DFT results

WC run on tetragonal Mn1 Nb10 Re1 (I4/mmm, #139) (remark: doubtful: it includes the strain energy of another functional's geometry) finished: excess enthalpy over a mechanical mixture of P4/mmm Nb5Mn and P4/mmm Nb5Re = 3.584 meV per atom
vdW-DF2 run on rhombohedral Cd1 Ge1 O6 Zn3 (R3m, #160) finished: calculated VBM–CBM gap = 0.00 eV
LDA run on monoclinic ordered Sn0.5Ge0.5Te (Cm, #8) (remark: doubtful: it includes the strain energy of another functional's geometry) finished: enthalpy of formation = -0.17 eV/atom
r2SCAN run on Sr2RhAg (P4/mmm) finished: density ρ = 6.118 g/cc, ⟨dNN⟩ = 3.186 Å, lattice parameter along the a axis = 3.647 Å, length of lattice vector c = 7.875 Å, ⟨d⟩ from the Rh site to its 8 NNs = 3.123 Å
PET-MAD-S 1.6 (machine-learned potential) run on InAl3N2As2 (P3m1) finished: lowest optical phonon frequency at Γ (imaginary shown as negative) = 54.52 cm⁻¹
r2SCAN run on tetragonal B5 N4 Sb1 (I-4, #82) finished: lowest optical phonon frequency at Γ (imaginary shown as negative) = 301.7 cm⁻¹
vdW-DF-C09 run on CaInLaGa (F-43m) finished: calculated VBM–CBM gap = 0.00 eV
HISS run on monoclinic ordered Hg0.75Mg0.25S0.25Se0.75 (Pm, #6) finished: me* = 0.09 m_0
SevenNet-0 (machine-learned potential) run on rhombohedral C1 Ge1 V2 (R3m, #160) finished: θD from elastic constants = 389.4 K
HISS run on Sn2Ge3C (P3m1), +2.4% biaxial strain in the (10-10) plane finished: V/N = 22.6 Å3/atom
PBEsol run on monoclinic Cd1 Mg1 Se2 Te1 Zn1 (Pm, #6) finished: V/N = 27.5 Å3/atom
PBEsol run on cubic ordered Mg0.25Cd0.75O (P-43m, #215), uniaxial strain ∥ [110]: +0.75% finished: V/N = 15.0 Å3/atom